Relaxed structures from a DFT study of these cases:
- a 2-atom Mn cluster on bare tetragonal W2N(001), of the β-Mo2N type
- a single Mn adatom on bare tetragonal W2N(001), of the β-Mo2N type
- a 3-atom Mn cluster on bare tetragonal W2N(001), of the β-Mo2N type

They can include metastable forms and reference structures, such as a clean host or a free molecule. Learned potentials proposed many of the starting structures, and made any amorphous part.

A slab (Mn3N32W64, net moment 0.1 μB), relaxed in RPBE with the first 48 atoms held:
99
Lattice="12.1025 0 0 0 12.1025 0 0 0 24.8" pbc="T T F"
W 3.026 0 2
W 9.077 0 2
W 0 3.026 2
W 6.051 3.026 2
W 3.026 6.051 2
W 9.077 6.051 2
W 0 9.077 2
W 6.051 9.077 2
N 4.538 1.513 2.143
N 10.59 1.513 2.143
N 1.513 4.538 2.143
N 7.564 4.538 2.143
N 4.538 7.564 2.143
N 10.59 7.564 2.143
N 1.513 10.59 2.143
N 7.564 10.59 2.143
W 0 0 2.286
W 6.051 0 2.286
W 3.026 3.026 2.286
W 9.077 3.026 2.286
W 0 6.051 2.286
W 6.051 6.051 2.286
W 3.026 9.077 2.286
W 9.077 9.077 2.286
W 1.513 1.513 3.96
W 7.564 1.513 3.96
W 4.538 4.538 3.96
W 10.59 4.538 3.96
W 1.513 7.564 3.96
W 7.564 7.564 3.96
W 4.538 10.59 3.96
W 10.59 10.59 3.96
N 3.026 0 4.103
N 9.077 0 4.103
N 0 3.026 4.103
N 6.051 3.026 4.103
N 3.026 6.051 4.103
N 9.077 6.051 4.103
N 0 9.077 4.103
N 6.051 9.077 4.103
W 4.538 1.513 4.246
W 10.59 1.513 4.246
W 1.513 4.538 4.246
W 7.564 4.538 4.246
W 4.538 7.564 4.246
W 10.59 7.564 4.246
W 1.513 10.59 4.246
W 7.564 10.59 4.246
N 1.509 1.506 6.113
N 7.582 1.521 6.123
N 10.594 4.539 6.133
N 4.547 4.557 6.123
N 1.506 7.571 6.115
N 7.565 7.569 6.133
N 4.532 10.585 6.113
N 10.596 10.583 6.115
W 3.014 3.029 6.181
W 9.137 2.979 6.233
W 6.005 6.112 6.234
W 12.097 6.057 6.188
W 2.997 9.086 6.173
W 9.083 9.071 6.187
W 0.01 12.074 6.173
W 6.055 12.092 6.181
W 0.011 3.017 6.392
W 6.024 2.999 6.396
W 3.015 6.033 6.394
W 9.123 6.098 6.417
W 6.043 9.088 6.392
W 12.096 9.071 6.417
W 2.994 12.071 6.383
W 9.059 12.092 6.394
W 7.566 4.541 8.043
W 1.518 1.453 8.144
W 4.551 1.525 8.117
W 1.522 4.558 8.057
W 10.586 7.56 8.092
W 1.513 10.59 8.087
W 4.479 10.595 8.143
W 7.584 10.599 8.057
W 7.458 1.413 8.206
W 10.616 1.596 8.166
W 4.438 4.433 8.206
W 10.676 4.524 8.243
W 1.557 7.555 8.152
W 4.622 7.59 8.166
W 7.55 7.65 8.242
W 10.581 10.633 8.152
N 2.913 2.974 8.463
N 0.023 6.088 8.474
N 3.011 9.07 8.475
N 9.114 9.1 8.474
N 6 11.989 8.463
N 12.095 12.088 8.475
N 10.512 3.032 9.547
N 6.058 7.487 9.546
Mn 8.678 3.067 9.639
Mn 6.093 5.653 9.639
Mn 6.065 3.039 9.966
